| formula | case | theory | remark | core-level Co 2p3/2 binding energy (from the Fermi level, calibrated to one measured line) [eV] |
|---|---|---|---|---|
| clean Co(0001) | surface Co atom (bonded to 9 Co, and to Cl of the adsorbate; level with the adsorbate-free surface's top heavy atom; one of 6 alike) beside reacted SOCl2 (split into S (on Co), O (on Co) and 2 × Cl (on Co)), at a coverage of 1.19/nm² | PBEsol ΔSCF on r2SCAN+rVV10 geometries | its calibration, in a metal, may not carry over; other products may be lower; about the mean of a spin-split line | 778.17 |